* MoP2 in Cmc2_1, #36, ruthenium at the molybdenum position (Ru_Mo), 1 in every 12 substituted: DFT-LDA DOS near EF (about ±0.4 eV) 0.207 states/eV per atom
* Cs2NaVO4 in P2_1/m, #11: HSE03+SOC calculated energy band gap 5.3 eV